compound; symmetry; case; method; substitution energy [eV]
monoclinic Sn₃Pt₂S₁₀; C2/m, #12; substitutional chlorine impurity at the sulfur site (site 1 of 5), 1 out of 30; MACE-MPA-0+D3(BJ) (machine-learned potential); -0.56
Cu2Sb-type MnAlGe; P4/nmm; Li substituting for Al, 1 in 8; r2SCAN meta-GGA; 0.03
triclinic SrP₄; P-1, #2; substitutional calcium impurity at the strontium site, 1 out of 6; PET-MAD-S 1.6 (machine-learned potential); 0.06
monoclinic Rb₃LuF₆; C2/m, #12; substitutional chlorine impurity at the fluorine site (3-fold site), 1 out of 18; SevenNet-l3i5 (machine-learned potential); 2.06